With DFT-r2SCAN, we obtain for In2Ba3TeO9 (P-3m1, no. 164) a K0 of 133 GPa.

With DFT-r2SCAN, we obtain for Ta2Sr3Li6O11 (Pmma, no. 51) a K0 of 102 GPa.

Calculations on Rh2Y3 (R-3, no. 148) with DFT-r2SCAN yield a K0 of 80 GPa.

With r2SCAN+rVV10, we obtain for HfSc3Sb4 (Cmmm, no. 65) a K0 of 80 GPa.

With DFT-r2SCAN, we obtain for IrMnYSi2 (I-4m2, no. 119) a K0 of 149 GPa.

Calculations on ZnAu5 (Cmmm, no. 65) with DFT-r2SCAN yield a K0 of 147 GPa.

Calculations on Au4NiMg3 (P4/mmm, no. 123) with DFT-r2SCAN yield a K0 of 107 GPa.

With DFT-r2SCAN, we obtain for Sc3Ru2Ge (P4/mmm) a K0 of 132 GPa.

Calculations on KSbS2 (C2/c) with r2SCAN+rVV10 yield a K0 of 21 GPa.

With DFT-r2SCAN, we obtain for AuZr6Sb2 (P-62m, no. 189) a K0 of 122 GPa.

With r2SCAN+rVV10, we obtain for Ba4AsP2 (I-42d) a K0 of 36 GPa.

With DFT-r2SCAN, we obtain for Au3PdZr2 (P4mm, no. 99) a K0 of 164 GPa.

With DFT-r2SCAN, we obtain for In2LaBa (P4/mmm, no. 123) a K0 of 35 GPa.

With r2SCAN+rVV10, we obtain for C6H11O5N (P1, no. 1) a K0 of 24 GPa.

Calculations on Zn2AgIr (P4/mmm, no. 123) with DFT-r2SCAN yield a K0 of 142 GPa.

Calculations on ScYSe3 (Cmcm, no. 63) with DFT-r2SCAN yield a K0 of 75 GPa.